We ran DFT-PBEsol on BaMgTiSe4 (space group P4/nbm, no. 125) and found that its lowest optical phonon at the zone centre (negative if imaginary) is 28.75 cm⁻¹, its mean electronic relative permittivity is 5.487, its long-wavelength refractive index (mean over directions) is 2.342 and its birefringence (extraordinary less ordinary index) is -0.070. We ran BLYP on Nb2AlSiGe (space group Imm2) (remark: doubtful: it relaxed to a cell whose proportions differ from the given one's by over 8%) and found that its density of states within about 0.2 eV of the Fermi level is 0.458 states/eV per atom.